With r2SCAN, we obtain for Mo₂WN (C2/m) a density ρ of 12.47 g cm⁻³, an energy above the convex hull of competing phases of 53 meV per atom, an E_coh of 6.23 eV atom⁻¹ and a Fermi-level density of states of 0.53 per eV per atom. Calculations on Cu₂Eu₃Se₄ (C2/m) with r2SCAN yield a density ρ of 7.02 g cm⁻³, an energy above the convex hull of competing phases of 118 meV per atom, an E_coh of 4.23 eV atom⁻¹ and a Fermi-level density of states of 0.07 per eV per atom.